Simulation summary

compound & case & functional & remark & C$_Q$(⁹³Nb) [MHz] \\
\hline
monoclinic hafnium dioxide & Nb substituting for Hf, charge 0, spin 1/2, about C1 symmetry, nucleus: Nb with 7 O at 2.00 to 2.26 Å, part of the defect and with the most spin & DD-PBE0 on HSE06 geometries & not checked against measurements & 125 \\